{"formula": "Rh4Ni3PtGe4", "sg": "P-43m", "xc": "optB86b-vdW", "V/N [Å³/atom]": 15.0}